Computed values

HSE06 gives an interstitial magnesium atom in ZrO$_2$ (P4$_2$/nmc) (remark: a lower state may be missing; a further charge may be stable; this method missed its lab check) an upper limit of the stable charge-state range of 2 e and a lowest stable charge state of 0.00 e.
r²SCAN with HSE06 band edges gives interstitial Si in wurtzite BeO (P63mc) (remark: a lower state may be missing; a further charge may be stable) an upper limit of the stable charge-state range of 4 e and a lowest stable charge state of -4 e.
r²SCAN with HSE06 band edges predicts that boron on a lattice site in diamond cubic Si (Fd$\bar{3}$m) (remark: this method missed its lab check) has an upper limit of the stable charge-state range of 0.00 e and a lowest stable charge state of -1 e.
HSE06 gives an interstitial copper atom in zinc-blende InSb (remark: a lower state may be missing; this method missed its lab check) an upper limit of the stable charge-state range of 1 e and a lowest stable charge state of 0.00 e.
HSE06 gives Ge on Al's site in CuAu-ordered GaAlAs2 (P-4m2) (an ordered alloy) (remark: a further charge may be stable; this method missed its lab check) an upper limit of the stable charge-state range of 1 e and a lowest stable charge state of 0.00 e.
DD-RSH-CAM gives an interstitial carbon atom in wurtzite CdSe (P6$_3$mc) (remark: a lower state may be missing; a charge may not be stable; a further charge may be stable; this method missed its lab check) an upper limit of the stable charge-state range of 4 e.
r²SCAN with HSE06 band edges gives a cadmium-on-silicon substitution in 3C-SiC (remark: a further charge may be stable) an upper limit of the stable charge-state range of 1 e and a lowest stable charge state of -2 e.
HSE06 gives Na on Hf's site in HfZrO4 (Cmmm) an upper limit of the stable charge-state range of 1 e and a lowest stable charge state of -3 e.
dielectric-dependent range-separated hybrid r²SCAN predicts that Ga on Sn's site in free-standing monolayer 1T-SnSe2 (remark: a further charge may be stable) has a largest stable q (signed) of 2 e and a most negative stable charge state of -1 e.
DD-RSH-CAM predicts that a zirconium-on-gallium substitution in wurtzite GaN (P6$_3$mc) (remark: a further charge may be stable; this method missed its lab check) has an upper limit of the stable charge-state range of 1 e and a lowest stable charge state of 0.00 e.
r²SCAN with HSE06 band edges predicts that a gadolinium-on-germanium substitution in GeSi$_3$ (P$\bar{4}$m2) (alloy with an ordered atomic arrangement) (remark: a further charge may be stable; this method missed its lab check) has an upper limit of the stable charge-state range of 1 e and a lowest stable charge state of -1 e.
DD-RSH-CAM gives a fluorine-on-oxygen substitution in anatase (TiO$_2$) (remark: a further charge may be stable; this method missed its lab check) an upper limit of the stable charge-state range of 1 e and a lowest stable charge state of 0.00 e.
DD-RSH-CAM predicts that Co on Mg's site in MgAl2O4 spinel (Fd-3m) (remark: a further charge may be stable; the carriers may be the host's own; a charge may not be stable; this method missed its lab check) has an upper limit of the stable charge-state range of 3 e.
r²SCAN with HSE06 band edges predicts that a molybdenum-on-gallium substitution in Al$_7$GaN$_8$ (Cm) (alloy with an ordered atomic arrangement) has an upper limit of the stable charge-state range of 3 e.
DD-RSH-CAM predicts that an interstitial silver atom in zinc-blende GeSi (remark: a lower state may be missing; this method missed its lab check) has an upper limit of the stable charge-state range of 1 e and a lowest stable charge state of 0.00 e.
r²SCAN with HSE06 band edges gives an interstitial boron atom in B20 RuSi (remark: a lower state may be missing; this method missed its lab check) an upper limit of the stable charge-state range of 3 e and a lowest stable charge state of 0.00 e.